Simulation summary

## β-phase Si₃N₄(0001) with mixed surface termination, 6.0 NH₂ plus 6.0 NH per nm², etch step (*N)2(*NH)Si(NH2) + SF4(g) → (*N)2(*NH)SiF + SF3(NH2)(g) (SF4 replacing NH2), lateral cell area of 1.50 nm²
transition-state theory on ωB97M-V//r2SCAN+rVV10 results
remark: r2SCAN+rVV10 missed its lab check on barriers
log10 of the rate of crossing the barrier in s⁻¹ (from the gas at 1 Torr, per free site, 25 °C): -17.3
log10 of the rate of crossing the barrier in s⁻¹ (from the gas at 1 Torr, per free site, 250 °C): -10.0
log10 of the rate of crossing the barrier in s⁻¹ (from the gas at 1 Torr, per free site, 600 °C): -5.9
log10 of the rate constant of crossing the barrier in s⁻¹ (from the adsorbed state, 25 °C): -12.4
log10 of the rate constant of crossing the barrier in s⁻¹ (from the adsorbed state, 250 °C): -2.2
log10 of the rate constant of crossing the barrier in s⁻¹ (from the adsorbed state, 600 °C): 3.2

## Si₀.₅Ge₀.₅(100)-(2×1) surface, each dimer atom capped by one H, etch step (*Ge)2(*SiH)GeH + HCl(g) → (*Ge)2GeHCl + *SiH2 (HCl breaking the Ge-Si dimer bond), lateral cell area of 1.22 nm²
transition-state theory on HSE06-D3(BJ)//r2SCAN+rVV10 results
remark: r2SCAN+rVV10 missed its lab check on barriers; one random arrangement of the alloy
log10 of the rate of crossing the barrier in s⁻¹ (from the gas at 1 Torr, per free site, 25 °C): -17.3
log10 of the rate of crossing the barrier in s⁻¹ (from the gas at 1 Torr, per free site, 250 °C): -8.5
log10 of the rate of crossing the barrier in s⁻¹ (from the gas at 1 Torr, per free site, 600 °C): -3.7
log10 of the rate constant of crossing the barrier in s⁻¹ (from the adsorbed state, 25 °C): -11.8
log10 of the rate constant of crossing the barrier in s⁻¹ (from the adsorbed state, 250 °C): -2.0

## biaxially strained (−3.0%) clean Si(001)-(2×1), reaction GeH4(g) → GeH3* + H* (dissociative adsorption) at the two atoms of one dimer (bare Si and bare Si), 2.22 nm² slab cell
transition-state theory on RPBE//r2SCAN+rVV10 results
remark: r2SCAN+rVV10 missed its lab check on barriers
log10 of the rate of crossing the barrier in s⁻¹ (from the gas at 1 Torr, per free site, 400 °C): -0.5
log10 of the rate of crossing the barrier in s⁻¹ (from the gas at 1 Torr, per free site, 600 °C): 0.3
log10 of the rate of crossing the barrier in s⁻¹ (from the gas at 1 Torr, per free site, 800 °C): 0.9
log10 of the rate of crossing the barrier in s⁻¹ (from the gas at 1 Torr, per free site, 1000 °C): 1.3

## clean AlAs(110), reaction SiH4(g) → SiH3* + H* (dissociative adsorption; SiH3 goes to the As atom and H to the Al atom) at two bonded surface atoms (bare Al and bare As), 1.36 nm² cell
transition-state theory on RPBE//r2SCAN+rVV10 results
remark: r2SCAN+rVV10 missed its lab check on barriers
log10 of the rate of crossing the barrier in s⁻¹ (from the gas at 1 Torr, per free site, 400 °C): -5.0
log10 of the rate of crossing the barrier in s⁻¹ (from the gas at 1 Torr, per free site, 550 °C): -3.6
log10 of the rate of crossing the barrier in s⁻¹ (from the gas at 1 Torr, per free site, 700 °C): -2.7

## amorphous SiO2 with 4.1 OH per nm², reaction O-SiH2(NHtBu)* + H2O → O-SiH2(OH)* + tBuNH2 (co-reactant's ligand exchange; following O-H* + SiH2(NHtBu)2 → O-SiH2(NHtBu)* + tBuNH2; the grafted Si is bonded to one O of the surface), 1.45 nm² cell
transition-state theory on rev-vdW-DF2//r2SCAN+rVV10 results
remark: r2SCAN+rVV10 missed its lab check on barriers; a higher saddle may lie on the way; one patch of a glass that a learned potential made
log10 of the rate of crossing the barrier in s⁻¹ (from the gas at 1 Torr, per free site, 200 °C): 4.8
log10 of the rate of crossing the barrier in s⁻¹ (from the gas at 1 Torr, per free site, 300 °C): 4.5
log10 of the rate of crossing the barrier in s⁻¹ (from the gas at 1 Torr, per free site, 400 °C): 4.3
log10 of the rate constant of crossing the barrier in s⁻¹ (from the adsorbed state, 100 °C): 10.7
log10 of the rate constant of crossing the barrier in s⁻¹ (from the adsorbed state, 200 °C): 11.2
log10 of the rate constant of crossing the barrier in s⁻¹ (from the adsorbed state, 300 °C): 11.5

## hydrogen-passivated Ge(100)-2×1 surface with one hydrogen atom on each dimer atom, etch step (*Ge)GeF3 + HCl(g) → *GeH + GeClF3(g) (HCl breaking the last Ge-Ge back bond; once the site has reacted with 2 HF), periodic slab with a lateral area of 1.28 nm²
transition-state theory on HSE06-D3(BJ)//r2SCAN+rVV10 with a ωB97M-V cluster correction results
remark: r2SCAN+rVV10 missed its lab check on barriers; other bonds change too
log10 of the rate of crossing the barrier in s⁻¹ (from the gas at 1 Torr, per free site, 25 °C): -26.9
log10 of the rate of crossing the barrier in s⁻¹ (from the gas at 1 Torr, per free site, 250 °C): -14.2
log10 of the rate of crossing the barrier in s⁻¹ (from the gas at 1 Torr, per free site, 600 °C): -7.3
log10 of the rate constant of crossing the barrier in s⁻¹ (from the adsorbed state, 25 °C): -21.6
log10 of the rate constant of crossing the barrier in s⁻¹ (from the adsorbed state, 250 °C): -7.3
log10 of the rate constant of crossing the barrier in s⁻¹ (from the adsorbed state, 600 °C): 0.3

## bare GaN(101̄0) slab, etch step *NH + HBr(g) → Br (on 1 Ga) + *NH-H (HBr splitting its H-Br bond; once the site has reacted with 1 HBr), periodic slab with a lateral area of 0.99 nm²
transition-state theory on rev-vdW-DF2//r2SCAN+rVV10 results
remark: not checked against measurements
log10 of the rate of crossing the barrier in s⁻¹ (from the gas at 1 Torr, per free site, 25 °C): 3.0
log10 of the rate of crossing the barrier in s⁻¹ (from the gas at 1 Torr, per free site, 250 °C): 2.9
log10 of the rate of crossing the barrier in s⁻¹ (from the gas at 1 Torr, per free site, 600 °C): 3.0
log10 of the rate constant of crossing the barrier in s⁻¹ (from the adsorbed state, 25 °C): 5.1
log10 of the rate constant of crossing the barrier in s⁻¹ (from the adsorbed state, 250 °C): 8.1
log10 of the rate constant of crossing the barrier in s⁻¹ (from the adsorbed state, 600 °C): 9.7

## otherwise H-covered 4H-SiC(0001) with bilayer steps, reaction SiH2Cl2(g) → SiHCl2* + H* (dissociative adsorption; SiHCl2 goes to the C atom and H to the Si atom) at an atom of a step's edge and a top atom bonded to it (bare C and bare Si), 2.62 nm² cell
transition-state theory on HSE06-D3(BJ)//r2SCAN+rVV10 results
remark: r2SCAN+rVV10 missed its lab check on barriers
log10 of the rate of crossing the barrier in s⁻¹ (from the gas at 1 Torr, per free site, 1100 °C): 2.9
log10 of the rate of crossing the barrier in s⁻¹ (from the gas at 1 Torr, per free site, 1350 °C): 2.7
log10 of the rate of crossing the barrier in s⁻¹ (from the gas at 1 Torr, per free site, 1600 °C): 2.6
log10 of the rate constant of crossing the barrier in s⁻¹ (from the adsorbed state, 1100 °C): 11.0
log10 of the rate constant of crossing the barrier in s⁻¹ (from the adsorbed state, 1350 °C): 11.2
log10 of the rate constant of crossing the barrier in s⁻¹ (from the adsorbed state, 1600 °C): 11.3

## a-HfO₂ with an areal fluorine density of 6.7×10¹⁴ cm⁻², ligand transfer F* + SiHCl(CH3)2 → H* + SiFCl(CH3)2, which hands H to a top Hf atom (originally bonded to 5 F and 1 O), lateral cell area of 1.19 nm²
transition-state theory on HSE06-D3(BJ)//r2SCAN+rVV10 results
remark: r2SCAN+rVV10 missed its lab check on barriers; a higher saddle may lie on the way; one patch of a glass that a learned potential made; the barrier may be largely the molecule's release from another site; the products lie above the transition state; the surface is metastable, as it has a lower form
log10 of the rate of crossing the barrier in s⁻¹ (from the gas at 1 Torr, per free site, 250 °C): -4.6
log10 of the rate of crossing the barrier in s⁻¹ (from the gas at 1 Torr, per free site, 350 °C): -3.9
log10 of the rate constant of crossing the barrier in s⁻¹ (from the adsorbed state, 150 °C): -6.9
log10 of the rate constant of crossing the barrier in s⁻¹ (from the adsorbed state, 250 °C): -3.4
log10 of the rate constant of crossing the barrier in s⁻¹ (from the adsorbed state, 350 °C): -1.0

## a-Ta₂O₅ with 4.7 OH/nm², reaction O-HfCl3* + H2O → O-HfCl2(OH)* + HCl (co-reactant's ligand exchange; following O-H* + HfCl4 → O-HfCl3* + HCl; the grafted Hf is bonded to two O and one OH of the surface), 1.27 nm² slab cell
transition-state theory on RPBE//r2SCAN+rVV10 results
remark: r2SCAN+rVV10 missed its lab check on barriers; a lower path may exist; one patch of a glass that a learned potential made; other bonds change too; the barrier may be largely the molecule's release from another site; the products lie above the transition state
log10 of the rate of crossing the barrier in s⁻¹ (from the gas at 1 Torr, per free site, 100 °C): -1.6
log10 of the rate of crossing the barrier in s⁻¹ (from the gas at 1 Torr, per free site, 200 °C): -0.8
log10 of the rate of crossing the barrier in s⁻¹ (from the gas at 1 Torr, per free site, 300 °C): -0.3
log10 of the rate of crossing the barrier in s⁻¹ (from the gas at 1 Torr, per free site, 400 °C): 0.2
log10 of the rate constant of crossing the barrier in s⁻¹ (from the adsorbed state, 100 °C): 4.9
log10 of the rate constant of crossing the barrier in s⁻¹ (from the adsorbed state, 200 °C): 6.6

## amorphous HfF4, ligand transfer F* + AlCl(CH3)2 → Cl* + AlF(CH3)2, which hands Cl to a top Hf atom (originally bonded to 6 F), 1.39 nm² cell
transition-state theory on rev-vdW-DF2//r2SCAN+rVV10 results
remark: r2SCAN+rVV10 missed its lab check on barriers; a barrierless path may exist; a lower path may exist; much of the barrier may be the way back from a partly reacted state; one site of one small amorphous model; the products lie above the transition state
log10 of the rate of crossing the barrier in s⁻¹ (from the gas at 1 Torr, per free site, 350 °C): 4.6

## H-precovered Si₀.₂₅Ge₀.₇₅(001)-(2×1), reaction site excepted, under −3.0% epitaxial strain to match Si, reaction SiHCl3(g) → SiHCl2* + Cl* (dissociative adsorption) at the two atoms of one dimer (bare Si and bare Si), 2.36 nm² slab cell
transition-state theory on rev-vdW-DF2//r2SCAN+rVV10 results
remark: r2SCAN+rVV10 missed its lab check on barriers; a barrierless path may exist; one random arrangement of the alloy
log10 of the rate of crossing the barrier in s⁻¹ (from the gas at 1 Torr, per free site, 300 °C): 1.5
log10 of the rate of crossing the barrier in s⁻¹ (from the gas at 1 Torr, per free site, 400 °C): 1.4
log10 of the rate of crossing the barrier in s⁻¹ (from the gas at 1 Torr, per free site, 500 °C): 1.4
log10 of the rate constant of crossing the barrier in s⁻¹ (from the adsorbed state, 300 °C): 9.5
log10 of the rate constant of crossing the barrier in s⁻¹ (from the adsorbed state, 400 °C): 9.9
log10 of the rate constant of crossing the barrier in s⁻¹ (from the adsorbed state, 500 °C): 10.1

## clean (010)-oriented α-MoO₃ slab, ligand transfer O* + NbF5 → O-NbF4* + F*, which hands F to a top Mo atom (originally bonded to 6 O), lateral cell area of 1.29 nm²
transition-state theory on r2SCAN+rVV10 results
remark: not checked against measurements; a higher saddle may lie on the way; a lower path may exist; the slab may be too thin
log10 of the rate of crossing the barrier in s⁻¹ (from the gas at 1 Torr, per free site, 150 °C): -3.6
log10 of the rate of crossing the barrier in s⁻¹ (from the gas at 1 Torr, per free site, 250 °C): -2.9
log10 of the rate of crossing the barrier in s⁻¹ (from the gas at 1 Torr, per free site, 350 °C): -2.5
log10 of the rate constant of crossing the barrier in s⁻¹ (from the adsorbed state, 150 °C): 0.6
log10 of the rate constant of crossing the barrier in s⁻¹ (from the adsorbed state, 250 °C): 2.7
log10 of the rate constant of crossing the barrier in s⁻¹ (from the adsorbed state, 350 °C): 4.2